First-principles data

We ran r2SCAN on a C-on-Si substitution complexed with a C-on-Si substitution in beta-Si₃N₄ (No. 176) (Cs-symmetric defect, net charge -2) (remark: further local modes may be missing) and found that its average distance between the other of the two defect C atoms and its 3 neighbouring N atoms in a supercell of 84 lattice sites sampled at a single k-point is 1.477 Å, its average C–N bond length over 3 bonds to one of the defect's two C atoms in a 84-site supercell with one k-point is 1.478 Å and its net μ_spin is 0 Bohr magnetons.
When a C-on-Al substitution in wurtzite AlN (No. 186) (Cs-symmetric defect, net charge -1) is calculated with HSE06 at r2SCAN's lattice, the mean C–N distance (defect C to 3 N neighbours) is 1.574 Å.